Pb2P2S6 [P21/c] | r2SCAN+rVV10 | κ_L along the highest-κ direction at 300 K (r2SCAN, BTE) 0.69 W/(m K)